compound, space group, case, method, "shortest N–Te separation, defect charge 0 [angstrom]", "shortest N–Te separation, defect charge -1 [angstrom]"
rhombohedral Bi2Te3, R-3m, interstitial N, hybrid DFT (HSE06), 1.98, 2.06